Co(CH₂CHCH₂)(CO)₃/SiCl₄/H₂ thermal ALD of CoSi₂ (dosed in that order) on Co/Si-terminated CoSi₂(110), doses: 10 Pa for 2 s then 100 Pa for 10 s then 100 Pa for 10 s, with 5 s purges by a mean-field microkinetic model on optB88-vdW//rev-vdW-DF2 (worse than guessing on published processes) (remark: this model missed its lab check; the model has no sink for the precursor's carbon, so any that stays limits growth; self-limited growth, off the film's composition, with solid C favoured; the amount may depend on the film's assumed reach) -> net growth per cycle (GPC) of Co at 400 °C 0.87 atoms/nm², net growth per cycle (GPC) of Si at 400 °C 0.59 atoms/nm²